Simulation summary

orthorhombic cobalt monophosphide, (100) surface plane, thickness t = 10.0 Å by vdW-DF2 -> surface energy 1.55 J/m2
cinnabar-type mercury(II) selenide (#152), (10-10) surface plane, thickness t = 13.5 Å by PBE (remark: doubtful: it includes the strain energy of another functional's geometry) -> surface energy 0.20 J/m2